Calculated properties

compound  space group  system  method  Ag vacancy migration barrier [eV]
Ag3ICl2  Cmcm  ion: Ag, by: vacancy, directions: 1  r2SCAN+rVV10 (on a learned potential's structures, which DFT didn't relax again where its forces were small, with any size correction from that potential's own relaxations)  0.03